compound, symmetry, case, method, result
HgCd2MgSeTe3, #8, -, DFT-PBEsol, lowest optical phonon at the zone centre (negative if imaginary) 24.20 cm⁻¹
CaGeTe2, R-3m, -, DFT-PBEsol, formation energy -0.81 eV/atom
RuNb2, #164, pressure: 4 GPa, DFT-PBEsol, volume 15.7 Å³/atom
Ga3Al2P4As, R3m, -, PET-MAD-S 1.6 (machine-learned potential), lowest optical phonon at the zone centre (negative if imaginary) 55.64 cm⁻¹; mean lattice thermal conductivity at 300 K 45.46 W/(m K); lattice thermal conductivity across the c axis at 300 K 53.41 W/(m K); lattice thermal conductivity along the c axis at 300 K 29.57 W/(m K); mean lattice thermal conductivity at 300 K with a single isotope of each element 46.71 W/(m K)